First-principles data

Crystal	Space group	Method	Result
tetragonal BaRh₄Si₄	No. 87	DFT-r2SCAN	mean Bader charge on barium atoms 1.32 e; mean Bader charge on rhodium atoms -1.22 e; mean Bader charge on silicon atoms 0.89 e
tetragonal USnN	No. 129	DFT-r2SCAN	mean Bader charge on uranium atoms 2.04 e; mean Bader charge on tin atoms -0.48 e; mean Bader charge on nitrogen atoms -1.56 e
tetragonal Ba₂AgAu₃In₄	No. 115	DFT-r2SCAN	mean Bader charge on barium atoms 1.32 e; mean Bader charge on silver atoms -0.49 e; mean Bader charge on gold atoms -1.12 e; mean Bader charge on indium atoms 0.30 e
orthorhombic BaCu₂Ge₂O₇	No. 62	r2SCAN+U	mean Bader charge on barium atoms 1.69 e; mean Bader charge on copper atoms 1.19 e; mean Bader charge on germanium atoms 2.44 e; mean Bader charge on oxygen atoms -1.28 e
tetragonal GdCmV₂O₈	No. 119	DFT-r2SCAN	mean Bader charge on gadolinium atoms 2.26 e; mean net Bader charge per curium atom 2.23 e; mean Bader charge on vanadium atoms 2.26 e; mean Bader charge on oxygen atoms -1.13 e
orthorhombic Sr₆As₃F	No. 36	r2SCAN+rVV10	mean Bader charge on strontium atoms 1.31 e; mean Bader charge on arsenic atoms -2.29 e; mean Bader charge on fluorine atoms -0.96 e
monoclinic Ta₇Te₁₂	No. 12	r2SCAN+rVV10	mean Bader charge on tantalum atoms 1.21 e; mean Bader charge on tellurium atoms -0.71 e
Tl2BaIrO6	Pmn21	DFT-r2SCAN	mean Bader charge on thallium atoms 1.32 e; mean Bader charge on barium atoms 1.60 e; mean Bader charge on iridium atoms 2.03 e; mean Bader charge on oxygen atoms -1.05 e
Ta2V3Si	P63/mmc	DFT-r2SCAN	mean Bader charge on tantalum atoms 0.42 e; mean Bader charge on vanadium atoms 0.17 e; mean Bader charge on silicon atoms -1.36 e
monoclinic Mg₈CuAu₂	No. 12	DFT-r2SCAN	mean Bader charge on magnesium atoms 1.43 e; mean Bader charge on copper atoms -3.67 e; mean Bader charge on gold atoms -3.87 e
orthorhombic CsPrCdTe₃	No. 63	r2SCAN+rVV10	mean Bader charge on cesium atoms 0.79 e; mean Bader charge on praseodymium atoms 1.78 e; mean Bader charge on cadmium atoms 0.48 e; mean Bader charge on tellurium atoms -1.02 e
monoclinic CsCl₅	No. 12	r2SCAN+rVV10	mean Bader charge on cesium atoms 0.90 e; mean Bader charge on chlorine atoms -0.18 e